First-principles data

Task: estimate the HSE06 hybrid DFT result for P on Ge's site next to P on Si's site in zinc-blende SiGe (F-43m) (an ordered alloy, charge +1, spin 1/2, about C3v symmetry, nucleus: P with 3 Si at 2.30 Å, part of the defect, 2.68 Å from the atom with the most spin) (remark: the isotropic part lacks core polarization).
Answer: ³¹P principal hyperfine coupling constant (smallest in magnitude) 784 MHz, intermediate-magnitude principal value of the ³¹P hyperfine tensor 784 MHz and largest-magnitude principal value of the ³¹P hyperfine tensor 1058 MHz

Q: What does ωB97M-V/C-PCM//B3LYP-D4 with no outer waters and a literature proton hydration energy give for the aqueous half-reaction [GeCl(OH)3] + 2 e⁻ ⇌ [GeOCl(OH)]²⁻ + H2O (remark: the same calculation in ωB97M-V/SMD missed its lab check)?
A: The E°_red (vs. SHE) is -1.01 V.

Task: estimate the HSE06 on r2SCAN geometries result for a Ga atom (bonded to 4 O at 1.81 to 1.90 Å) (the higher in coupling of 2 such) in amorphous oxide of Ga and Zn in the atomic ratio 2:1 (defect-free, melt-quenched sample 4) (remark: such values missed their lab check; a learned potential made the glass).
Answer: ⁷¹Ga quadrupole coupling constant (C_Q) -12.9 MHz

Task: estimate the r2SCAN meta-GGA result for the 13 O atoms (those within 4 Å of the defect) at interstitial H (charge -1; as H on metal; nearest metals Zn at 1.7 Å, Zn at 1.8 Å, Ga at 3.0 Å, Ga at 3.1 Å and Ga at 3.1 Å) in amorphous Ga-Zn oxide (Ga:Zn = 1:1) (remark: not checked against measurements; a learned potential made the glass; usually not the lowest form at this charge; without the cell's charged background, about 0.2 eV higher per unit of positive charge).
Answer: mean initial-state O 1s core-level shift (CLS) in binding energy vs. the same atoms without the defect -0.24 eV